DFT results

HISS+SOC run on O2Po (space group Fm-3m, cubic), +3% biaxial strain in (001), no Poisson relaxation finished: calculated E_g = 2.2 eV
HISS run on AsFe2LaSb (space group Cmcm, orthorhombic) (remark: doubtful: the cell isn't fully relaxed) finished: calculated E_g = 0.0 eV